tetragonal GeTiZn$_2$ (space group #123) / r²SCAN / intrinsic resistivity at 300 K 10 μΩ cm
tetragonal AgLiO$_4$Sr$_2$ (space group #123) / AM05 / minimum optical phonon frequency ω$_{min}$ at the Γ point (imaginary modes negative) 106.4 cm^-1
SiPtO4 (space group Cmmm) / MACE-MPA-0 (machine-learned potential) (remark: doubtful: the cell is unstable against strain in DFT) / isotropic shear modulus μ (Hill approximation) 89.36 GPa / E$_{VRH}$ 239.4 GPa / ν (Hill average) 0.340 / longitudinal sound velocity v$_l$ (polycrystalline) 6.705 km/s / v$_t$ (polycrystal) 3.304 km/s / Θ$_D$ (elastic) 517.7 K
rhombohedral AuCa$_2$Co$_3$ (space group #166) / HISS / D(E) averaged from about 0.2 eV below to about 0.2 eV above E$_F$ 0.277 states/eV per atom / spin polarization P close to the Fermi level 6.69 % / largest on-site spin moment 1.928 μ_B
LiMgPtP (space group F-43m) / TM / D(E) averaged from about 0.2 eV below to about 0.2 eV above E$_F$ 0.122 states/eV per atom
triclinic AgCuIn$_2$S$_2$Se$_2$ (space group #1) / HSE / harmonic mean of the directional hole effective masses 0.349 m_0 / mixing energy relative to AgCuIn$_2$Se$_4$ and AgCuIn$_2$S$_4$ in the I$\bar{4}$ structure 2.710 meV per atom
MgSc2In (space group Pmmm) / HSE12s / bulk modulus K 61 GPa
AgFeI4 (space group I-4) / AM05 (remark: not the ground state; without LO-TO splitting) / highest optical phonon frequency at Γ 239 cm^-1
tetragonal Al$_2$MoRu$_3$ (space group #123) / PET-OMAD-S (machine-learned potential) / minimum optical phonon frequency ω$_{min}$ at the Γ point (imaginary modes negative) 121.5 cm^-1
rhombohedral AgCs$_3$Rb$_2$Sb$_2$ (space group #166) / GGA-PBEsol (remark: without LO-TO splitting) / highest optical phonon frequency at Γ 183 cm^-1
hexagonal AlB$_8$Mg$_2$Ta (space group #191) / r²SCAN+SOC / formation energy -0.3 eV atom⁻¹
orthorhombic FeIn$_2$RuSc$_2$ (space group #38) / GGA-PBEsol / average volume per atom 17 A^3/atom
NbPt (space group P4/mmm) / PBEsol+SOC / D(E) averaged from about 0.2 eV below to about 0.2 eV above E$_F$ 0.595 states/eV per atom
monoclinic AlCuTe$_2$ (space group #6), P = 0.5 GPa / DFT-LDA / average volume per atom 24 A^3/atom
monoclinic CoFeSi$_2$ (space group #12) / PET-OMat-S (machine-learned potential) / average volume per atom 11 A^3/atom
CaPbTe2 (space group P4/mmm) / GGA-PBEsol / average electron effective mass 0.13 m_0